crystal & system & theory & remark & result \\
\hline
Al_5 on O-terminated TiN(111), O filling every site of the next N layer & lowest-energy structure found, unreacted with the surface & r2SCAN+rVV10 & this method missed its lab check; a larger cell may hold a lower, longer shape; an idealized termination & average adatom–adatom binding energy per atom of the cluster, isolated-adatom reference (positive = attractive) -0.23 eV; single-atom removal energy, referenced to an isolated adatom on the surface -0.59 eV; ΔE per atom relative to bulk metal 0.23 eV; average energy per atom needed to remove all atoms of the cluster from the surface to vacuum as free atoms 3.50 eV; energy to split into supported clusters of 3 and 2 atoms 0.03 eV \\
rhenium cluster (n = 3) on a bare alpha-phase Al2O3(0001) substrate & lowest-energy structure found, unreacted with the surface & rev-vdW-DF2 & the same calculation in r2SCAN+rVV10 missed its lab check & average adatom–adatom binding energy per atom of the cluster, isolated-adatom reference (positive = attractive) 3.03 eV; single-atom removal energy, referenced to an isolated adatom on the surface 4.06 eV; ΔE per atom relative to bulk metal 3.74 eV; average energy per atom needed to remove all atoms of the cluster from the surface to vacuum as free atoms 4.34 eV \\